Simulation summary

| crystal | symmetry | functional | result |
|---|---|---|---|
| LaVAs3 | Pbcm | DFT-r2SCAN | bare plasma frequency ωpl 3.52 eV; root-mean-square Fermi velocity 5.23 ×10⁵ m/s; electrical resistivity times electron MFP 24.1 ×10⁻¹⁶ Ω m²; smallest intraband plasma frequency 0.61 eV; maximum Drude plasma frequency 4.65 eV; product of bulk resistivity and mean free path (ρ0λ) along the optimal axis 15.7 ×10⁻¹⁶ Ω m² |
| Li3Rh2Ga3 | R3m | DFT-r2SCAN | reflectance at 450 nm 50 %; reflectance at 550 nm 58 %; reflectance at 633 nm 64 %; reflectance at 650 nm 67 % |
| LaAu2InAl | P4/nmm | DFT-r2SCAN | reflectance at 450 nm 38 %; reflectance at 550 nm 56 %; reflectance at 633 nm 56 %; reflectance at 650 nm 57 % |
| Ba2IrAl2 | R-3m | DFT-r2SCAN | bare plasma frequency ωpl 3.08 eV; root-mean-square Fermi velocity 4.65 ×10⁵ m/s; electrical resistivity times electron MFP 29.6 ×10⁻¹⁶ Ω m²; smallest intraband plasma frequency 0.59 eV; maximum Drude plasma frequency 3.75 eV; product of bulk resistivity and mean free path (ρ0λ) along the optimal axis 20.3 ×10⁻¹⁶ Ω m² |